First-principles data

Formula	Symmetry	System	Theory	Remark	Result
Ta8V	I4/mmm, tetragonal	(110) surface plane, 13.8 Å film	GGA-PBEsol	-	density of states within about 0.2 eV of the Fermi level 1.271 states/eV per atom
V2WSi6	C222, orthorhombic	-	vdW-DF3-opt1	doubtful: it includes the strain energy of another functional's geometry	formation energy -0.4 eV per atom
TaNb4VN6	R3, rhombohedral	neutral vacant niobium site (site 2 of 2), 48-atom cell, from the pure elements	BEEF-vdW	doubtful: it includes the strain energy of another functional's geometry	formation energy 2.0 eV
U2Fe2Sn	P4/mbm	(100) surface, 3.6 Å film	LDA	doubtful: it includes the strain energy of another functional's geometry	surface energy 2.0 J/m²
Ba3Mn3Zn3Se8S	Cm, monoclinic	far pair	r2SCAN+rVV10	not the ground state	net spin moment of the cell 30 μB; largest spin moment on one atom 4.603 μB
BaZn2AsSb	P4/nmm, tetragonal	-	LDA	-	elastic constant C33 106.5 GPa; elastic constant C44 35.92 GPa; Poisson's ratio (Hill average) 0.306; longitudinal speed of sound in a polycrystal 3.797 km/s; transverse speed of sound in a polycrystal 2.009 km/s; elastic Debye temperature 236.1 K
MnFe2Ni3	P4/nmm, tetragonal	-	MEAM (force field)	-	volume 12 Å³ per atom
Y3IrPtAgIn3	P3	-	HSE	-	density of states within about 0.4 eV of the Fermi level 0.445 states/eV per atom
Li2AlPt3Pd6	C2/m, monoclinic	-	GGA-PBEsol	-	volume 14 Å³ per atom
GaBP2	P-4m2, tetragonal	silicon replacing phosphorus, 1 in 16	r²SCAN	-	lattice constant a 3.475 Å; lattice constant c 5.188 Å; mean distance from the doped site to its 4 nearest neighbours 2.205 Å; change in volume per atom 0.167 %
famatinite Cu3SbS4	I-42m	Na substituting for Cu (site 1 of 2), 1 in 12	GGA-PBEsol	-	substitution energy -0.7 eV
ZnPS3	R-3, rhombohedral	ultrathin sheet, 1 layer	rVV10	-	cleavage energy 0.3 J/m²
CdHgZn2Te4	Cm, monoclinic	(010) surface plane, 4.4 Å film	r²SCAN	-	surface energy 0.2 J/m²
Cs2NiBr5	I4mm	(100) surface, 15.0 Å film	r2SCAN+rVV10	-	largest spin moment on one atom 0.926 μB
Sr5InGe2	Fmmm, orthorhombic	neutral germanium-on-indium antisite defect, 32-atom cell	HSE	-	density of states within about 0.4 eV of the Fermi level 0.556 states/eV per atom
BaPbHgO2Br2	Cm, monoclinic	neutral bromine-on-lead antisite defect, 28-atom cell	AM05	doubtful	calculated widest gap near the Fermi level 1.411 eV
CdAl4As4Se	R3m, rhombohedral	-	r2SCAN-L	doubtful: it includes the strain energy of another functional's geometry	formation energy -0.6 eV per atom
CaFeSn3	I4mm, tetragonal	(100) surface plane, 7.1 Å film	GGA-PBEsol	doubtful: the cells may differ in a second way, such as a distortion that only some of them made, so their differences needn't come from the stated change	largest spin moment on one atom 2.215 μB
V3Pd2	I4/mmm, tetragonal	neutral carbon in an interstitial position, 25-atom cell, from the pure elements	HSE	doubtful: it includes the strain energy of another functional's geometry	formation energy -0.5 eV
WMoS3Se	Cm, monoclinic	ultrathin sheet, 5 layers	rVV10	-	cleavage energy 0.5 J/m²
FeAlGe	P4/nmm	(001) surface, 16.4 Å film	r²SCAN	-	surface energy 1.5 J/m²
KRh2P2	I4/mmm, tetragonal	(101) surface plane, 7.4 Å film	vdW-DF-cx	doubtful: it includes the strain energy of another functional's geometry	surface energy 1.3 J/m²
RbGaP	C2/m, monoclinic	-	rMS-RPBEl	-	calculated smallest direct gap 1.150 eV
Y4O	Pm-3m, cubic	neutral vacant yttrium site (14-fold site), 35-atom cell	r²SCAN	-	mean outward shift of the defect site's first shell of neighbours 0.483 Å; largest shift of a host atom 0.663 Å